DFT results

harmonic transition-state theory on optB88-vdW//rev-vdW-DF2 gives the reaction HCOOH* → HCO* + OH* on Ru(10-15) precovered with 2.2 tmm per nm² (1.35 nm² cell, tmm: trimethylenemethane) (remark: the same calculation in rev-vdW-DF2 missed its lab check on clean surfaces' barriers; the layer has a lower arrangement that the search missed; counts from the reactant's rearranged layer; the search may have missed a lower arrangement of the layer; any barrier to entering the layer is left out) a log₁₀ of the reaction probability per gas-surface collision at 300 °C, without blocking by the layer of 0.0.
harmonic transition-state theory on RPBE//rev-vdW-DF2 gives the elementary step CH3CH(CH3)OH* → CH3CH(CH3)O* + H* on CH2CHCH2-covered Rh(111) with 3.0 preadsorbed CH2CHCH2 per nm² (supercell area of 1.01 nm²) (remark: any barrier to entering the layer is left out; may be too fast, as any rise to the separated fragments isn't counted) a log₁₀ of the reaction probability per gas-surface collision at 300 °C, without blocking by the layer of -17.0.
harmonic transition-state theory on rev-vdW-DF2 predicts that H2O* → OH* + H* on ethylbenzene-precovered Mo(321) (1.2 molecules/nm²) (1.67 nm² cell, PhEt: ethylbenzene) (remark: this method missed its lab check on clean surfaces' barriers; any barrier to entering the layer is left out) has a log₁₀ of the reaction probability per gas-surface collision at 300 °C, without blocking by the layer of 0.0.
harmonic transition-state theory on optB88-vdW//rev-vdW-DF2 gives the reaction Ir(hfac)(CO)2* → Ir(CO)2* + hfac* on Ir(211) precovered with 7.7 NH per nm² (1.82 nm² cell, hfac: hexafluoroacetylacetonate) (remark: the same calculation in rev-vdW-DF2 missed its lab check on clean surfaces' barriers; the barrier may be far too high, as the path may not begin at the reactant's lowest pose; DFT didn't follow the whole path; may be too fast, as any rise to the separated fragments isn't counted) a log₁₀ of the reaction probability per gas-surface collision at 300 °C, without blocking by the layer of 0.0.